Computed values

When a neutral C vacancy (next to 1 Mo and 3 Si) in W2MoSiC4 in P3m1 (32-atom cell) is calculated with DFT-PBEsol, the near-Fermi-level density of states (DOS, window half-width ≈ 0.4 eV) is 0.489 states/eV per atom.

When Zn12Ag3Ti in P4/mmm is calculated with DFT-PBEsol, the near-Fermi-level density of states (DOS, window half-width ≈ 0.4 eV) is 0.301 states/eV per atom.

We ran LAK on β′-Mg9Si5 and found that its near-Fermi-level density of states (DOS, window half-width ≈ 0.4 eV) is 0.045 states/eV per atom.

When Au substituting for Cr (4-fold site) in Cr23C6 in Fm-3m (1 in 23) is calculated with rev-vdW-DF2, the near-Fermi-level density of states (DOS, window half-width ≈ 0.4 eV) is 0.899 states/eV per atom.

When Cu substituting for Ni (4-fold site) in La2RuNi3Si4 in P-4m2 (16.7% Cu) is calculated with HISS, the near-Fermi-level density of states (DOS, window half-width ≈ 0.4 eV) is 0.357 states/eV per atom.

When Mo substituting for Cr (4-fold site) in MgCr5Se8 in I-4m2 (1 in 10) is calculated with DFT-PBEsol (remark: doubtful: the average over energy may be far from the value at the Fermi level itself, and can even change the other way), the near-Fermi-level density of states (DOS, window half-width ≈ 0.4 eV) is 0.347 states/eV per atom and the spin polarisation in the vicinity of the Fermi level is 69.42 %.

We ran DFT-HSE06 on the neutral C vacancy (site 5 of 6) in WNb3Si2C6 in P3m1 (36-site supercell) and found that its near-Fermi-level density of states (DOS, window half-width ≈ 0.4 eV) is 0.314 states/eV per atom.

We ran rev-vdW-DF2 on GaAgV2 in P21/m and found that its near-Fermi-level density of states (DOS, window half-width ≈ 0.4 eV) is 0.779 states/eV per atom.

When Y substituting for Hf (next to 3 S and 3 Se) in Hf4S4SeTe3 in P3m1 (1 in 12) is calculated with HSE06+D3(BJ), the near-Fermi-level density of states (DOS, window half-width ≈ 0.4 eV) is 0.119 states/eV per atom.

We ran DFT-PBEsol on S incorporated on the O sublattice (site 4 of 8) in Ti4LaCa3O12 in Pm (1 out of 24) and found that its near-Fermi-level density of states (DOS, window half-width ≈ 0.4 eV) is 0.231 states/eV per atom.

When the neutral Ba vacancy (site 1 of 2) in HfSc2Ba3O9 in P-3m1 (30-site supercell) is calculated with DFT-PBEsol, the near-Fermi-level density of states (DOS, window half-width ≈ 0.4 eV) is 0.949 states/eV per atom.

When a neutral Au-on-Zn antisite in Pd2AuZn in P4/mmm (32-atom cell) is calculated with BLYP, the near-Fermi-level density of states (DOS, window half-width ≈ 0.4 eV) is 0.277 states/eV per atom.

We ran HISS on Mo3Ir in Pm-3n and found that its near-Fermi-level density of states (DOS, window half-width ≈ 0.4 eV) is 0.828 states/eV per atom.

When the neutral Si vacancy (next to 3 Co, 4 Hf, 1 Si and 1 Zr) in Co2ZrHf2Si3 in Cmcm (48-site supercell) is calculated with DFT-r2SCAN, the near-Fermi-level density of states (DOS, window half-width ≈ 0.4 eV) is 0.699 states/eV per atom.

When ordered Hf0.5Zr0.5V2 in F-43m is calculated with AM05, the near-Fermi-level density of states (DOS, window half-width ≈ 0.4 eV) is 2.009 states/eV per atom.

We ran r2SCAN+SOC on Ga2CuPd3 in C2/c and found that its near-Fermi-level density of states (DOS, window half-width ≈ 0.4 eV) is 0.256 states/eV per atom.

When the neutral Sb vacancy in SnMg4Sb in P4/mmm (48-site supercell) is calculated with MS-PBEl (remark: doubtful), the near-Fermi-level density of states (DOS, window half-width ≈ 0.4 eV) is 0.329 states/eV per atom.

When the neutral Nb vacancy (site 2 of 4) in MoNb7 in P4/mmm (32-site supercell) is calculated with HISS, the near-Fermi-level density of states (DOS, window half-width ≈ 0.4 eV) is 1.008 states/eV per atom.

We ran HISS on Ti4BN2 in Cmcm and found that its near-Fermi-level density of states (DOS, window half-width ≈ 0.4 eV) is 0.269 states/eV per atom.

We ran DFT-r2SCAN on the neutral Bi vacancy in Bi2Ti6As in P31m (27-site supercell) and found that its near-Fermi-level density of states (DOS, window half-width ≈ 0.4 eV) is 0.918 states/eV per atom.

We ran DFT-PBEsol on the neutral Ta vacancy in WV3Ta2 in R-3m (24-site supercell) and found that its near-Fermi-level density of states (DOS, window half-width ≈ 0.4 eV) is 0.998 states/eV per atom.

We ran HISS on Ga incorporated on the Pt sublattice (site 2 of 3) in ZnPt5 in P4/mmm (1 out of 20) and found that its near-Fermi-level density of states (DOS, window half-width ≈ 0.4 eV) is 0.617 states/eV per atom.

We ran DFT-r2SCAN on Mo incorporated on the Al sublattice in CsCl-type AlFe (1 out of 16) (remark: doubtful) and found that its near-Fermi-level density of states (DOS, window half-width ≈ 0.4 eV) is 0.732 states/eV per atom, its spin polarisation in the vicinity of the Fermi level is -35.27 %, its total spin magnetic moment of the cell is 6.707 μ_B and its max. atomic spin moment ms is 1.745 μ_B.

When Ga incorporated on the Cu sublattice in Al2CuNiPt2Ti2 in P-4m2 (1 out of 4) is calculated with AM05, the near-Fermi-level density of states (DOS, window half-width ≈ 0.4 eV) is 0.604 states/eV per atom.